First-principles data

1. Si(110), with one H on each top Si atom, band of the symmetric Si-C stretch of CH3 bonded to Si (one mode per cell) at the reacting site after the step Si-H* + SiMe3(NMe2) → Si-SiMe3* + HNMe2, 1.3 nm² cell: r2SCAN+rVV10 (remark: not checked against measurements; this method's intensities are noisy on Si and Ge, and weak ones by twofold or more; the product may have lower forms) infrared intensity (per cell, field normal to the surface) 4.7 km/mol